Simulation summary

crystal, symmetry, system, theory, remark, result
rhombohedral Ti2Hf2CN3, "R-3m, No. 166", -, PET-OMat-S (machine-learned potential), -, elastic constant C44 168.4 GPa
tetragonal ordered Hf0.5Zr0.5O2, "I41/a, No. 88", "(1 1 0) slab, t_film = 3.6 Å", RPBE, doubtful: it includes the strain energy of another functional's geometry, surface energy σ 0.68 J m-2